Computed values

| compound | theory | shortest distance across [Å] | interface dipole [eV] |
|---|---|---|---|
| orthorhombic Sr3GeO(010) covered by NaTl-type LiGa(100) | r2SCAN+rVV10 | 1.81 | 1.56 |
| P63/mmc V2AlC(0001) on Fm-3m GeTe(111) | r2SCAN+rVV10 | 2.54 | 1.02 |